Computed values

bare AlN(10-10), surface Al atom (bonded to 3 N, and to O of the adsorbate; level with the adsorbate-free surface's top heavy atom) beside intact adsorbed HCOOH, coverage 1.08 per nm² by r2SCAN on r2SCAN+rVV10 geometries (remark: at best metastable, as a reacted form is lower) → ground-state Bader charge of Al 2.42 e, Q<sub>Bader</sub> of Al (final state, incl. core-hole charge) 2.74 e
clean α-Al<sub>2</sub>O<sub>3</sub>(0001) surface, Al atom (bonded to 3 C, and to O and Al of the surface) of intact adsorbed AlEt3, adsorption density 0.73 nm⁻² by r2SCAN on r2SCAN+rVV10 geometries (remark: at best metastable, as a reacted form is lower) → ground-state Bader charge of Al 2.33 e, Q<sub>Bader</sub> of Al (final state, incl. core-hole charge) 2.32 e, core-hole-induced increase in the adsorbate's Bader electron count (overestimates CT) 0.22
SiC in P6<sub>3</sub>mc, Al_Si at a triple Shockley stacking fault (3SSF) of type (5,3) on (0001), 4H polytype, Zhdanov symbol read towards the Si-terminated face, charge state q = -1 by r2SCAN (VASP) → net atomic charge of Al from Bader analysis, site nearest the fault plane 2.3 e, minimum Al–C separation for the site nearest the fault plane 1.969 Å, off-center displacement of Al at the site closest to the fault plane 0.00 Å, QTAIM charge of Al at a site remote from the fault 2.3 e, smallest aluminum–carbon separation well away from the fault 1.972 Å, Al off-site displacement (far from the fault plane) 0.00 Å
single Al interstitial in a-C:H with 36% H content, total cell charge +1, mean over cells of the lowest-energy site by DFT-r2SCAN (remark: the glass is a bond-switching model; charge or spin leaves the guest in some cells) → q<sub>Bader</sub>(Al) 1.75 e, total magnetic moment 0 μ_B
clean (110) surface of NiAl, surface Al atom (bonded to 6 Ni and 4 Al, and to O of the adsorbate; level with the adsorbate-free surface's top heavy atom; one of 2 alike) beside reacted N2O (split into N2 (on Ni) and O (on Al and Ni)), adsorption density 1.08 nm⁻² by r2SCAN on r2SCAN+rVV10 geometries (remark: other products may be lower) → ground-state Bader charge of Al 1.82 e, Q<sub>Bader</sub> of Al (final state, incl. core-hole charge) 0.64 e
SiO<sub>2</sub> (amorphous, dried, strained and exposed Si, free OH: 1.4/nm²), Al atom (bonded to O and 2 C, and to O of the surface) of intact adsorbed AlMe2(OiPr), adsorption density 0.69 nm⁻² by r2SCAN on r2SCAN+rVV10 geometries (remark: one small patch, and a learned potential made the glass; the surface is metastable, as it has a lower form; at best metastable, as a reacted form is lower) → ground-state Bader charge of Al 2.35 e, Q<sub>Bader</sub> of Al (final state, incl. core-hole charge) 2.53 e, core-hole-induced increase in the adsorbate's Bader electron count (overestimates CT) 0.14
Al(111) (clean surface), surface Al atom (bonded to 9 Al, and to Si of the adsorbate; 0.2 Å above the adsorbate-free surface's top heavy atom) beside reacted SiH2Cl2 (split into ClH2Si (on Al) and Cl (on Al)), adsorption density 0.91 nm⁻² by r2SCAN on r2SCAN+rVV10 geometries (remark: other products may be lower) → ground-state Bader charge of Al 0.55 e, Q<sub>Bader</sub> of Al (final state, incl. core-hole charge) -1.03 e
clean (110) surface of RuAl, surface Al atom (bonded to 6 Ru and 3 Al, and to F of the adsorbate; level with the adsorbate-free surface's top heavy atom) beside reacted SiF4 (split into F3Si (on Ru) and F (on Al and Ru)), adsorption density 1.00 nm⁻² by r2SCAN on r2SCAN+rVV10 geometries (remark: other products may be lower) → ground-state Bader charge of Al 2.04 e, Q<sub>Bader</sub> of Al (final state, incl. core-hole charge) 0.87 e
lone Al atom on a free-standing graphene sheet with a 555777-type double vacancy, relaxed adsorption geometry by r2SCAN+rVV10 → q<sub>Bader</sub>(Al) 0.83 e, Hirshfeld magnetic moment of Al 0.00 μ_B, total magnetic moment 0 μ_B, nearest-neighbor Al–C distance 2.31 Å